Calculated properties

- TlCu(SO4)(OH) in No. 11: r2SCAN+rVV10 spin polarisation of a current along its best direction 0.0 %, largest altermagnetic splitting 0.00 eV, mean altermagnetic splitting 0.000 eV, lead of the best altermagnetic order over the best other -2.3 meV per magnetic atom
- Li2Mn2OSe2 in No. 139: r2SCAN+rVV10 spin polarisation of a current along its best direction 0.0 %, largest altermagnetic splitting 0.00 eV, mean altermagnetic splitting 0.000 eV, lead of the best altermagnetic order over the best other -0.3 meV per magnetic atom
- Cu3(PO4)2 in P-1: r2SCAN spin polarisation of a current along its best direction 0.0 %, largest altermagnetic splitting 0.00 eV, mean altermagnetic splitting 0.000 eV
- KIrF5 in No. 15: r2SCAN spin polarisation of a current along its best direction 0.0 %, largest altermagnetic splitting 0.00 eV, mean altermagnetic splitting 0.000 eV, lead of the best altermagnetic order over the best other -0.6 meV per magnetic atom
- rutile VO2 in No. 136: r2SCAN+U spin polarisation of a current along its best direction 0.0 %, largest altermagnetic splitting 0.00 eV, mean altermagnetic splitting 0.000 eV, lead of the best altermagnetic order over the best other -24.7 meV per magnetic atom
- pyrite-type MnTe2: r2SCAN+rVV10 spin polarisation of a current along its best direction 15 %, largest altermagnetic splitting 0.27 eV, mean altermagnetic splitting 0.050 eV, lead of the best altermagnetic order over the best other 0.0 meV per magnetic atom
- MnRuO4 in No. 113: r2SCAN+U spin polarisation of a current along its best direction 0.0 %, largest altermagnetic splitting 0.00 eV, mean altermagnetic splitting 0.000 eV, lead of the best altermagnetic order over the best other -59.9 meV per magnetic atom
- MnSbO4 in No. 109: r2SCAN+U spin polarisation of a current along its best direction 0.0 %, largest altermagnetic splitting 0.00 eV, mean altermagnetic splitting 0.000 eV, lead of the best altermagnetic order over the best other -49.5 meV per magnetic atom
- MnCN2 in R-3m: r2SCAN spin polarisation of a current along its best direction 0.0 %, largest altermagnetic splitting 0.00 eV, mean altermagnetic splitting 0.000 eV
- CaCu2F7 in No. 15: r2SCAN spin polarisation of a current along its best direction 99 %, largest altermagnetic splitting 0.51 eV, mean altermagnetic splitting 0.164 eV, lead of the best altermagnetic order over the best other 0.0 meV per magnetic atom
- Mn2O3(OH) in No. 4: r2SCAN+U+rVV10 spin polarisation of a current along its best direction 0.0 %, largest altermagnetic splitting 0.00 eV, mean altermagnetic splitting 0.000 eV, lead of the best altermagnetic order over the best other -83.5 meV per magnetic atom
- CuSiO3 in Pmma: r2SCAN spin polarisation of a current along its best direction 0.0 %, largest altermagnetic splitting 0.00 eV, mean altermagnetic splitting 0.000 eV, lead of the best altermagnetic order over the best other -0.6 meV per magnetic atom